First-principles data

r2SCAN gives Au on Si's site in beta-Si3N4 (P63/m) (charge -1) (remark: such values missed their lab check; the ground state's spin is unsure) an initial-state N 1s core-level binding-energy shift relative to the perfect crystal (single atom 2.0 Å from the defect center, lower value of the 2 inequivalent sites at that distance) of -0.80 eV, a N 1s BE(defective) − BE(pristine), initial state only, single atom, higher-valued of 2 kinds of site at 2.0 Å from the defect centre of -0.49 eV, an initial-state N 1s BE shift vs. pristine bulk (one atom, 2.1 Å from defect center) of -0.78 eV, an initial-state N 1s BE shift vs. pristine bulk (one atom, 2.2 Å from defect center) of -1.74 eV, an initial-state Si 2p BE shift vs. pristine bulk (one atom, 2.7 Å from defect center) of -0.59 eV and an initial-state N 1s BE shift vs. pristine bulk (one atom, 2.8 Å from defect center) of 0.14 eV.

r2SCAN predicts that Ti on Al's site in wurtzite AlN (P63mc) (charge +1) (remark: such values missed their lab check) has a mean N 1s BE shift vs. defect-free bulk in the initial-state approximation (3 atoms 1.9 Å from the defect centre, lower-valued of 2 groups at this distance) of 1.06 eV, a N 1s BE(defective) − BE(pristine), initial state only, single atom, higher-valued of 2 kinds of site at 1.9 Å from the defect centre of 1.14 eV and an initial-state N 1s BE shift vs. pristine bulk (one atom, 3.0 Å from defect center) of 0.66 eV.

r2SCAN predicts that P incorporated on the N sublattice neighboring a N self-interstitial in gallium nitride (q = +1) (remark: such values missed their lab check) has an initial-state N 1s BE shift vs. pristine bulk (one atom, 2.1 Å from defect center) of 0.79 eV, an initial-state N 1s core-level binding-energy shift relative to the perfect crystal (single atom 2.2 Å from the defect center, lower value of the 2 inequivalent sites at that distance) of -0.12 eV, a N 1s BE(defective) − BE(pristine), initial state only, single atom, higher-valued of 2 kinds of site at 2.2 Å from the defect centre of 1.05 eV, an initial-state N 1s BE shift vs. pristine bulk (one atom, 2.4 Å from defect center) of 0.31 eV, an initial-state N 1s BE shift vs. pristine bulk (one atom, 2.9 Å from defect center) of 1.07 eV and an initial-state N 1s BE shift vs. pristine bulk (one atom, 3.9 Å from defect center) of 0.33 eV.

r2SCAN gives H in an interstitial position in sinoite (disilicon dinitride oxide) (q = +1) (remark: such values missed their lab check) an initial-state N 1s BE shift vs. pristine bulk (one atom, 3.0 Å from defect center) of 0.80 eV, an initial-state O 1s BE shift vs. pristine bulk (one atom, 3.3 Å from defect center) of 0.59 eV, an initial-state O 1s BE shift vs. pristine bulk (one atom, 3.6 Å from defect center) of 1.06 eV and an initial-state N 1s BE shift vs. pristine bulk (one atom, 3.7 Å from defect center) of 0.92 eV.